Within derived from HSE06, and from the study of doping limits (r2SCAN, against HSE06's band edges), InHg2CuSe4 (I-42m) is found to have a Fermi energy range ΔE_F between the two doping limits of 0.54 eV.
Within derived from HSE06, and from the study of doping limits (r2SCAN+rVV10, against HSE06's band edges), Cd2Ge2As3P (C2) is found to have a Fermi energy range ΔE_F between the two doping limits of 1.43 eV.
CuP2 (P2_1/c) was studied in derived from HSE06, and from the study of doping limits (r2SCAN+rVV10, against HSE06's band edges), where its Fermi energy range ΔE_F between the two doping limits equals 2.26 eV.